Computed values

According to DD-r2SCANH, rhombohedral MgTe in R-3m has a calculated bandgap energy of 3.3 eV. As measured, MgTe (phase not stated) has a band gap of 3.49 eV.
According to PET-OMat-S+D3(BJ) (machine-learned potential), Ga2Al3Sb5 in I-4m2 (remark: without LO-TO splitting) has a highest optical phonon frequency at Γ of 343 cm-1.
According to HSE06, YPd in Cmcm has a lowest zone-center optical phonon frequency (negative if imaginary) of 91.67 cm-1.
At the optPBE-vdW level, orthorhombic Ti2NbGe2Si4 in C222 shows a ΔH_f of -0.4 eV per atom.